When a (100)-oriented tetragonal TaWN surface (P4/nmm, tetragonal) (thickness t = 9.2 Å) is calculated with GGA-PBEsol, the computed energy band gap is 0.0 eV. We ran GGA-PBEsol on tetragonal Hg2Mo2Ni3Ir (I4mm, tetragonal) and found that its computed energy band gap is 0.0 eV. When a (100)-oriented orthorhombic Ca3Mg2In3 surface (Immm, orthorhombic) (thickness t = 11.7 Å) is calculated with HSE, the computed energy band gap is 0.0 eV. When monoclinic HfZrTiNi4As4 (Pm, monoclinic) is calculated with WC, the computed energy band gap is 0.0 eV. When a (010)-oriented orthorhombic Ti5Nb surface (Amm2, orthorhombic) (thickness t = 8.2 Å) is calculated with GGA-PBEsol, the computed energy band gap is 0.0 eV. When tetragonal VRu2Ni (P4/mmm, tetragonal) is calculated with HSE, the computed energy band gap is 0.0 eV. We ran HSE on a (110)-oriented tetragonal ZrW2MoN2 surface (P4mm, tetragonal) (thickness t = 6.4 Å) and found that its computed energy band gap is 0.0 eV. When monoclinic Ca2Zn2AsPH2 (Cm, monoclinic) is calculated with r²SCAN, the computed energy band gap is 1.2 eV.